DFT results

HSE06 on r²SCAN geometries gives a Zn atom (neighbours O at 1.89, 1.97 and 2.12 Å; H at 1.62 Å; nearest metal Zn at 2.77 Å; 1.62 Å from the defect) at interstitial H (charge -1; as H on metal; nearest metals Zn at 1.6 Å, Zn at 1.8 Å, Zn at 3.0 Å, Zn at 3.0 Å and Zn at 3.2 Å) in a-Ga-Zn-O (cation ratio Ga:Zn = 1:5) (remark: such values missed their lab check; a learned potential made the glass; usually not the lowest form at this charge) a ⁶⁷Zn quadrupole coupling C_Q (eQV_zz/h) of 40.5 MHz and a quadrupole asymmetry parameter η of 0.31.

HSE06 on r²SCAN geometries gives a Zn atom (bonded to 4 O; 2.95 Å from the defect) at interstitial H (charge +1; as a hydroxyl; nearest metals Zn at 2.4 Å, Zn at 2.5 Å, Zn at 2.5 Å, In at 2.8 Å and Zn at 2.9 Å) in a-In-Zn-O (cation ratio In:Zn = 2:1) (remark: such values missed their lab check; a learned potential made the glass) a ⁶⁷Zn quadrupole coupling C_Q (eQV_zz/h) of 26.5 MHz.